Computed values

| Formula | Case | Functional | Remark | Result |
|---|---|---|---|---|
| amorphous Al$_{2}$O$_{3}$ with 7.2 OH/nm² | reaction [C4H9O3P]H* + MoF6 → [C4H9O3P]MoF5* + HF at a full inhibitor layer of butylphosphonic acid (bound by BuPO3H2 + OH* → PC4H10O3* + H2O; 5.4 per nm²), 1.11 nm² periodic slab, gas held at 10 Pa | transition-state theory on rev-vdW-DF2//r2SCAN+rVV10 | not checked against measurements; one patch of a glass that a learned potential made; the reference layer relaxed to a lower form; the slab has a lower form; with estimated vibrations | Arrhenius activation energy for reaction from the adsorbed state (400 °C) 1.55 eV; log10[k(400 °C)/s⁻¹] for the adsorbed precursor state reacting -0.5; log10 of the reverse rate constant in s⁻¹ at 400 °C 8.7; log10 γ (γ = reaction probability per collision) at 400 °C -14.7 |
| elementary step ScI$_{3}$* + AlI$_{2}$* → AlI$_{3}$* + ScI$_{2}$* on Al/Sc-terminated Al$_{3}$Sc(111) | - | RPBE//rev-vdW-DF2 | the barrier may be too low, as DFT didn't follow the whole path; a lower minimum lies just before the saddle; the top lies below the separated reactants or products | activation energy relative to the separately adsorbed reactants 0.56 eV |